Computed values

We ran RPBE on r2SCAN geometries on In diffusion by exchange with a vacancy in hexagonal niobium disilicide [P6_222] (on Si's site, paired with a vacancy of Si) (remark: not checked against measurements; activation energies built on it missed their lab check) and found that its migration barrier Em (∥ [001]) is 0.91 eV, its upper bound on the migration barrier for three-dimensional diffusion is 1.00 eV and its highest transition-state energy among the impurity hops, referenced to the ground-state impurity–vacancy complex is 0.48 eV.

When diffusion of the pair of substitutional Cu and a vacancy on Al sites along the Σ5 (210)[001] symmetric tilt grain boundary in L12 Al3Sc is calculated with RPBE (remark: not checked against measurements), the ΔEm ([001]) is 0.73 eV, the ΔEm ([1-20]) is 1.27 eV, the lowest-direction migration energy relative to bulk is -0.27 eV and the migration barrier in the easiest direction minus the bulk's, plus the segregation energy is -1.57 eV.

We ran PBEsol on Ru_i diffusion in zircon-type hafnium orthosilicate (path: the lowest for long-range travel along one line, charge +2) (remark: a change of spin could lower the barrier; not checked against measurements) and found that its migration energy ΔEm is 2.32 eV and its activation volume for migration (positive when the barrier increases with pressure) is 6.1 Å^3.

We ran r2SCAN on the point defect W_i in tetragonal tungsten disilicide [I4/mmm] (remark: this method missed its lab check on diffusion in compounds; its lowest form is W on Si's site plus Si interstitial; a lower path may exist) and found that its basal-plane migration energy is 1.62 eV, its transition-state energy for basal-plane migration, referenced to the unreconstructed defect is 0.02 eV, its migration barrier along c is 3.04 eV and its saddle-point energy relative to the unreconstructed defect, along c is 1.44 eV.

We ran PBEsol on Zn migration by the interstitial mechanism in CaF2 [Fm-3m] (path: the lowest for long-range travel, charge +2) (remark: not checked against measurements) and found that its migration energy ΔEm is 1.95 eV.

When Pd_i diffusion in cubic gallium(III) arsenide (path: the lowest for long-range travel, charge 0) is calculated with r2SCAN (remark: an unconfirmed saddle), the migration energy ΔEm is 0.12 eV.

When in-plane migration of the substitutional W plus Ni-site vacancy pair along the Σ3 (111)[1-10] symmetric tilt boundary of NiAl with the CsCl structure is calculated with RPBE (remark: not checked against measurements; a path might leave an antisite behind; a lower path may exist), the ΔEm ([1-10]) is 2.29 eV, the ΔEm ([11-2]) is 2.29 eV, the lowest-direction migration energy relative to bulk is -0.04 eV and the migration barrier in the easiest direction minus the bulk's, plus the segregation energy is -0.53 eV.

When Os_i diffusion in hexagonal N6Ta5 [P6_3/mcm] is calculated with optB86b-vdW on r2SCAN geometries (remark: not checked against measurements; may be a little too low, as the path may rely on the cell's periodic images), the barrier to migration parallel to the (001) plane is 3.15 eV, the upper bound on the migration barrier for three-dimensional diffusion is 4.67 eV and the solution energy at the highest saddle point, relative to bulk Os is 8.47 eV.